monoclinic tungsten vanadium carbide (WV₂C₃) in Cm, No. 8 | DFT (r2SCAN) | formation energy per atom: -0.20 eV/atom
rhombohedral ordered Sn₀.₂Si₀.₃Ge₀.₅ in R3m, No. 160 | DFT-LDA (remark: doubtful: it includes the strain energy of another functional's geometry) | formation energy per atom: 0.08 eV/atom
tetragonal MgIn₂S₄ (magnesium indium sulfide) in P4̄2m, No. 111 | hybrid DFT (HSE06) | formation energy per atom: -0.94 eV/atom
trigonal zirconium platinum oxide (ZrPt₂O₆) in P3̄1m, No. 162 | SCAN | formation energy per atom: -1.73 eV/atom
orthorhombic Ba₂Mn₂FeCoP₄ in C222, No. 21 | hybrid DFT (HSE06) (remark: doubtful: a missing or small moment may come from starting with too little spin, or none) | formation energy per atom: -0.29 eV/atom
CuAl7 in Cmmm | hybrid DFT (HSE06) | formation energy per atom: -0.01 eV/atom
tetragonal cesium beryllium phosphide (CsBeP) in P4/nmm, No. 129 | DFT (r2SCAN) | formation energy per atom: -0.43 eV/atom
orthorhombic AgBSSe in I2₁2₁2₁, No. 24 | PET-OMat-S (machine-learned potential) | formation energy per atom: -0.15 eV/atom
In2O in P63mc | WC (remark: doubtful: it includes the strain energy of another functional's geometry) | formation energy per atom: -0.71 eV/atom
monoclinic copper tin arsenide (CuSn₂As₃) in Cc, No. 9 | DFT-LDA (remark: doubtful: it includes the strain energy of another functional's geometry) | formation energy per atom: -0.03 eV/atom
rhombohedral magnesium cadmium zinc selenide (MgCd₃Zn₃Se₇) in R3m, No. 160 | PET-OMat-S (machine-learned potential) | formation energy per atom: -0.73 eV/atom
monoclinic Mg₂Zn₃Se₃TeS in Cm, No. 8 | PET-OMat-S (machine-learned potential) | formation energy per atom: -0.86 eV/atom
monoclinic Ba₆SSe₃Te₂ in C2/m, No. 12 | DFT (r2SCAN) | formation energy per atom: -2.28 eV/atom
orthorhombic TiMoSiGe in Pmm2, No. 25 | DFT (r2SCAN) | formation energy per atom: -0.27 eV/atom
tetragonal lanthanum rhodium zinc germanide (La₂Rh₄ZnGe₃) in P4̄m2, No. 115 | DFT (PBEsol) | formation energy per atom: -0.84 eV/atom
orthorhombic GaSBr in Pmn2₁, No. 31 | r²SCAN+D3(BJ) | formation energy per atom: -1.03 eV/atom